First-principles data

## In2PBi (I-42d), neutral P vacancy, 32-atom cell
r2SCAN meta-GGA results
mean outward shift of the defect site's first shell of neighbours: -0.303 Å
largest shift of a host atom: 0.304 Å

## ordered GaAs₀.₈Sb₀.₂ (I4̄m2, No. 119), neutral Sb-on-Ga antisite (site 2 of 3), periodic cell with 30 atoms
r2SCAN meta-GGA results
mean outward shift of the defect site's first shell of neighbours: 0.279 Å
largest shift of a host atom: 0.279 Å

## La₂Ti₂O₇ (lanthanum titanium oxide) (C2/m, No. 12), neutral O vacancy defect (site 1 of 3), periodic cell with 33 atoms
HSE06 hybrid DFT results
mean outward shift of the defect site's first shell of neighbours: -0.112 Å
largest shift of a host atom: 0.165 Å

## AgCu₈In₃ intermetallic (Cm, No. 8), neutral Cu vacancy defect (site 2 of 4), periodic cell with 36 atoms
r2SCAN meta-GGA results
mean outward shift of the defect site's first shell of neighbours: -0.021 Å
largest shift of a host atom: 0.050 Å

## CsK₃Au₂Sb₂ (cesium potassium gold antimonide) (Pm, No. 6), neutral K vacancy defect (site 2 of 3), periodic cell with 32 atoms
r2SCAN meta-GGA results
mean outward shift of the defect site's first shell of neighbours: -0.033 Å
largest shift of a host atom: 0.629 Å

## HfAuAl intermetallic (P6̄m2, No. 187), neutral Al-on-Au antisite, periodic cell with 36 atoms
r2SCAN meta-GGA results
mean outward shift of the defect site's first shell of neighbours: 0.029 Å
largest shift of a host atom: 0.172 Å

## Au₅Sb₃ (gold antimonide) (Pmm2, No. 25), neutral Au-on-Sb antisite (site 3 of 3), periodic cell with 32 atoms
DFT (PBEsol) results
mean outward shift of the defect site's first shell of neighbours: -0.088 Å
largest shift of a host atom: 0.173 Å

## CaPd2GeSi (P4/nmm), neutral Pd vacancy (5-fold site), 30-atom cell
r2SCAN meta-GGA results
mean outward shift of the defect site's first shell of neighbours: -0.152 Å
largest shift of a host atom: 0.238 Å

## PdSn2 (Fm-3m), neutral Sn vacancy, 24-atom cell
r2SCAN meta-GGA results
mean outward shift of the defect site's first shell of neighbours: 0.077 Å
largest shift of a host atom: 0.119 Å

## VPbO₃Cl (Pnma, No. 62), neutral O vacancy defect (2-fold site), periodic cell with 48 atoms
r2SCAN meta-GGA results
mean outward shift of the defect site's first shell of neighbours: 0.270 Å
largest shift of a host atom: 1.175 Å

## TiNbCo₅Al intermetallic (P4/mmm, No. 123), neutral Al vacancy defect, periodic cell with 32 atoms
r2SCAN meta-GGA results
mean outward shift of the defect site's first shell of neighbours: -0.053 Å
largest shift of a host atom: 0.186 Å

## MgTiRh4Zn2 (P4/mmm), neutral Zn vacancy (site 2 of 2), 32-atom cell
r2SCAN meta-GGA results
mean outward shift of the defect site's first shell of neighbours: -0.001 Å
largest shift of a host atom: 0.023 Å

## WTl₂Cl₄Br₂ (C2/m, No. 12), neutral Tl vacancy defect, periodic cell with 36 atoms
r2SCAN meta-GGA results
mean outward shift of the defect site's first shell of neighbours: 0.037 Å
largest shift of a host atom: 0.087 Å

## Nb₈CN₃ (P3̄m1, No. 164), neutral N vacancy defect (site 1 of 2), periodic cell with 48 atoms
r2SCAN meta-GGA results
mean outward shift of the defect site's first shell of neighbours: 0.015 Å
largest shift of a host atom: 0.027 Å

## Al₅GaN₄P₂ (Cm, No. 8), neutral P vacancy defect (site 2 of 2), periodic cell with 24 atoms
r2SCAN meta-GGA results
mean outward shift of the defect site's first shell of neighbours: -0.151 Å
largest shift of a host atom: 0.300 Å

## Sr₃In₇Ga₄ intermetallic (P1̄, No. 2), neutral Sr-on-In antisite (5-fold site), periodic cell with 28 atoms
r2SCAN meta-GGA results
mean outward shift of the defect site's first shell of neighbours: 0.117 Å

## Sr2Au3Bi (Fmmm), neutral Au vacancy (site 1 of 2), 36-atom cell
r2SCAN meta-GGA results
mean outward shift of the defect site's first shell of neighbours: -0.046 Å
largest shift of a host atom: 0.069 Å

## GdV4Mn3O12 (Im-3), neutral V vacancy, 40-atom cell
DFT (PBEsol) results
mean outward shift of the defect site's first shell of neighbours: 0.138 Å
largest shift of a host atom: 0.360 Å

## ScAl₂ intermetallic (Cmmm, No. 65), neutral Al vacancy defect, periodic cell with 72 atoms
r2SCAN meta-GGA results
mean outward shift of the defect site's first shell of neighbours: -0.189 Å
largest shift of a host atom: 0.190 Å

## Mg4Rh3Ni (R-3m), neutral Mg vacancy (next to 3 Ni and 5 Rh), 32-atom cell
r2SCAN meta-GGA results
mean outward shift of the defect site's first shell of neighbours: -0.140 Å
largest shift of a host atom: 0.231 Å

## Ta3Pd (Pm-3n), neutral Pd-on-Ta antisite, 32-atom cell
r2SCAN meta-GGA results
mean outward shift of the defect site's first shell of neighbours: 0.000 Å
largest shift of a host atom: 0.060 Å

## Fe₄PdNi₇ intermetallic (P1̄, No. 2), neutral Ni-on-Fe antisite (next to 3 Fe, 8 Ni and 1 Pd), periodic cell with 24 atoms
r2SCAN meta-GGA results
mean outward shift of the defect site's first shell of neighbours: -0.009 Å
largest shift of a host atom: 0.085 Å

## Sc₇P₃ (scandium phosphide) (P6₃mc, No. 186), neutral Sc vacancy defect (site 1 of 3), periodic cell with 40 atoms
r2SCAN meta-GGA results
mean outward shift of the defect site's first shell of neighbours: 0.025 Å
largest shift of a host atom: 0.374 Å

## WPd₅Cu₄ intermetallic (P4/mmm, No. 123), neutral W-on-Cu antisite (site 1 of 2), periodic cell with 40 atoms
r2SCAN meta-GGA results
mean outward shift of the defect site's first shell of neighbours: 0.011 Å
largest shift of a host atom: 0.105 Å

## Pt₄NiCuAl₉ intermetallic (P1, No. 1), neutral Pt vacancy defect (site 4 of 4), periodic cell with 45 atoms
r2SCAN meta-GGA results
mean outward shift of the defect site's first shell of neighbours: -0.014 Å
largest shift of a host atom: 0.049 Å

## Ag5BiTe6 (C2/m), neutral Ag-on-Te antisite (site 2 of 2), 36-atom cell
r2SCAN meta-GGA results
mean outward shift of the defect site's first shell of neighbours: -0.062 Å
largest shift of a host atom: 0.448 Å

## HfTiMoNi intermetallic (P4mm, No. 99), neutral Hf vacancy defect, periodic cell with 32 atoms
r2SCAN meta-GGA results
mean outward shift of the defect site's first shell of neighbours: -0.010 Å
largest shift of a host atom: 0.145 Å

## Cu2InAlO4 (Pmma), neutral Al vacancy, 32-atom cell
r2SCAN meta-GGA results
mean outward shift of the defect site's first shell of neighbours: 0.257 Å
largest shift of a host atom: 0.279 Å

## Ca6TiO8 (Fm-3m), neutral Ti-on-Ca antisite, 30-atom cell
r2SCAN meta-GGA results
mean outward shift of the defect site's first shell of neighbours: -0.129 Å
largest shift of a host atom: 0.158 Å

## Hf3Co4Ge2Si2 (Immm), neutral Ge-on-Co antisite, 33-atom cell
r2SCAN meta-GGA results
mean outward shift of the defect site's first shell of neighbours: 0.055 Å
largest shift of a host atom: 0.241 Å

## Ti₃Ru₂Sn₃ intermetallic (P6̄2m, No. 189), neutral Sn-on-Ru antisite, periodic cell with 24 atoms
r2SCAN meta-GGA results
mean outward shift of the defect site's first shell of neighbours: 0.107 Å
largest shift of a host atom: 0.141 Å

## ZnCdLa₂As₂O₂ (P4̄m2, No. 115), neutral As vacancy defect, periodic cell with 32 atoms
r2SCAN meta-GGA results
mean outward shift of the defect site's first shell of neighbours: -0.208 Å
largest shift of a host atom: 0.649 Å